Formula, Space group, System, Theory, Remark, Result
Ti3SiB, Cmcm, on the lattice of Ti3SiC, optPBE-vdW, -, electronic density of states near the Fermi level (within about 0.2 eV) 0.722 states/eV per atom
CuOF, "C2/m, #12", -, LDA, -, electronic density of states near the Fermi level (within about 0.2 eV) 0.871 states/eV per atom; largest on-site spin moment 0.000 μB
Mo₃Ti₅, "P4/mmm, #123", "-2.25% uniaxial strain along [001], other dimensions held", LAK, -, electronic density of states near the Fermi level (within about 0.2 eV) 1.451 states/eV per atom
CrTi₄N₄, "I4/m, #87", -, HISS, -, electronic density of states near the Fermi level (within about 0.2 eV) 0.323 states/eV per atom; spin polarization P close to the Fermi level -4.39 %; largest on-site spin moment 2.875 μB
NiPdGe₂, "P2₁/m, #11", "-3.6% uniaxial strain along [001], other dimensions held", BLYP, -, electronic density of states near the Fermi level (within about 0.2 eV) 0.308 states/eV per atom
Al₄LaY, "F-43m, #216", -, mBEEF, -, electronic density of states near the Fermi level (within about 0.2 eV) 0.614 states/eV per atom
PbO₂, "I4₁/amd, #141", -, LDA, -, electronic density of states near the Fermi level (within about 0.2 eV) 0.505 states/eV per atom
Al₃Pd₂Y, "P6/mmm, #191", -, PBEsol, -, electronic density of states near the Fermi level (within about 0.2 eV) 0.422 states/eV per atom; Hill shear modulus 70.14 GPa; E_VRH 177.0 GPa; C11 201.4 GPa; C12 70.50 GPa; C13 80.58 GPa
MnAg₂BaTe₄, "I222, #23", -, MS1, -, electronic density of states near the Fermi level (within about 0.2 eV) 0.343 states/eV per atom; spin polarization P close to the Fermi level 51.88 %; largest on-site spin moment 3.823 μB
Si5CSn4, R3m, -, LAK, -, electronic density of states near the Fermi level (within about 0.2 eV) 0.048 states/eV per atom
MoRu2Ni, P4/mmm, -, BEEF-vdW, -, electronic density of states near the Fermi level (within about 0.2 eV) 0.776 states/eV per atom; mean Fermi velocity ⟨vF⟩ 4.105 10⁵ m/s; Hill shear modulus 138.9 GPa; E_VRH 354.1 GPa; C11 407.1 GPa; C12 163.6 GPa
Si₂BGe, "C2/m, #12", on the lattice of Si2CGe, BLYP, doubtful: a label or description may not fit the structure that was computed, electronic density of states near the Fermi level (within about 0.2 eV) 0.474 states/eV per atom